[HISS] Si vacancy with added 4 H near the interface of SiO2 on the polar faces of 4H-SiC, Si-face (0001) 4H-SiC under study at interface 1 with SiO2, defect depth 3.2 Å in the 4H-SiC (remark: one site in one model; the defect moves or rebonds away from this site; not checked against measurements): binding energy (positive if bound) relative to 4 free H atoms (charge 0 before and after) = 17.05 eV, binding energy (positive if bound) relative to 4 free H atoms (Fermi level at the VBM of 4H-SiC) = 13.00 eV, binding energy (positive if bound) relative to 4 free H atoms (Fermi level at mid-gap of 4H-SiC) = 16.16 eV